Computed values

compound	space group	expt.	theory	net spin moment [μ_B/atom]
VMn₂Pd₉	P4/mmm, no. 123	-	r2SCAN	0.66
Rb₄TeI₇	C2/m, no. 12	-	r2SCAN+rVV10	0.00
YCoGe	Pnma, no. 62	-	r2SCAN	0.00
Mn₂CrO₄	P1̄, no. 2	Mn2CrO4 (spinel): saturation moment per atom = 0.154 μB	r2SCAN+U	0.00
BaCuO₂	R3̄m, no. 166	-	r2SCAN	0.25
Li2FeF6	P42/mnm	-	r2SCAN+U	0.00
BiRhTiO₆	P312, no. 149	-	r2SCAN	0.00
YFeCoP₂	I4̄m2, no. 119	-	r2SCAN	0.00